{"compound": "pristine Cu(111) compared to a-HfO2 with a surface OH density of 6.7 per nm²", "system": "initial uptake of MoO2Cl2 after the inhibitor (dimethylamino)trimethylsilane (100 Pa; a layer with a one-molecule gap in each cell wherever it stays), precursor supplied at 10 Pa", "method": "transition-state theory on rev-vdW-DF2//r²SCAN+rVV10 (no better than guessing on published processes)", "remark": "this method missed its lab check on sticking probabilities; first steps on ideal surfaces, not a film's selectivity; one patch of a glass that a learned potential made; the limits are for a further step that takes 1 s or no time; this approach missed its lab check on selectivity", "lower limit of log_10[R_uptake(Cu(111))/R_uptake(HfO2)] at 250 °C": -5.4, "log10(uptake rate on Cu(111) / uptake rate on HfO2) at 250 °C, upper limit": 0.6}